Simulation summary

* CaYCu2Ga4 (Amm2), (010) surface, 10.6 Å film: r2SCAN E<sub>vac</sub> − E<sub>F</sub> 3.92 eV
* Hf<sub>3</sub>RuZn<sub>2</sub>, slab model of the (110) surface, about 9 Å thick, with Co for the outermost Ru: HSE06 E<sub>vac</sub> − E<sub>F</sub> 4.34 eV
* Rb3Bi, (110) film, about 10 Å thick: vdW-DF3-opt1 (remark: doubtful) E<sub>vac</sub> − E<sub>F</sub> 2.79 eV
* AlTi (I4<sub>1</sub>/amd), (001) facet, 6.6 Å film: PBEsol E<sub>vac</sub> − E<sub>F</sub> 4.23 eV
* CHfZr (P3m1), (11-20) facet, 4.9 Å film: v2-sregTM E<sub>vac</sub> − E<sub>F</sub> 3.35 eV
* GaPdSc (P-62m), (10-10) facet, 18.9 Å film: r2SCAN E<sub>vac</sub> − E<sub>F</sub> 3.81 eV
* VWMo2Si8 (Cmm2), (010) surface, 7.8 Å film: r2SCAN E<sub>vac</sub> − E<sub>F</sub> 4.47 eV
* Ag<sub>3</sub>Al<sub>5</sub> (P4/mmm), (110) facet, 10.1 Å film: MVS E<sub>vac</sub> − E<sub>F</sub> 4.46 eV